DFT results

compound & system & method & remark & result \\
\hline
polar orthorhombic (Pca21) Hf0.5Zr0.5O2 & (011) film at -3% biaxial strain, one quasi-random Hf16Zr16O64 cell & PBEsol & not checked against measurements & calculated band gap 4.0 eV \\
In-Zn-O in the amorphous phase (In:Zn at. ratio 5:1) & O atom (bonded to 4 In; 3.30 Å from the defect) at interstitial H (charge -1; as a hydroxyl; nearest metals In at 2.7 Å, In at 2.8 Å, In at 2.8 Å, In at 2.8 Å and In at 2.9 Å) & r2SCAN & not checked against measurements; a learned potential made the glass; metals trap two of the electrons, and in HSE06 such forms are almost never as stable as charge +1; includes a lasting rearrangement of the glass; without the cell's charged background, about 0.2 eV higher per unit of positive charge; with the core hole its sign may differ & initial-state O 1s core-level binding energy shift relative to the O average in the defect-free film 0.62 eV; O 1s binding energy shift without final-state effects, relative to the same atom in the absence of the defect 0.12 eV \\
Ru(0001), with a quarter layer of O in hcp hollows (2×2) & adsorbed product of the step Hf(NMe2)4 → Hf(NMe2)3* + NMe2*, coverage 0.99 per nm² & r2SCAN on r2SCAN+rVV10 geometries & the product may have lower forms & work function Φ of the adsorbate/substrate system 3.71 eV \\
Ta(NMe2)5 adsorbed on bare TiN(100) & coverage 0.86 per nm², intact & r2SCAN+rVV10 & - & shortest bond from adsorbate N to surface Ti 2.19 Å; shortest bond from adsorbate Ta to surface N 2.22 Å; shortest bond from adsorbate H to surface Ti 2.15 Å; largest Ta-N bond length change upon adsorption 0.345 Å; largest C-N bond length change upon adsorption 0.031 Å; largest C-H bond length change upon adsorption -0.020 Å \\